1. HfZrO4 (space group Pc), N on O's site next to W on Hf's site, polar orthorhombic phase, Hf and Zr in alternate (001) planes, charge +1, at a 3-fold site of O, C1 symmetry: r2SCAN meta-GGA d(N–W) at the defect 1.758 angstrom, total magnetic moment (spin contribution) 0 Bohr magnetons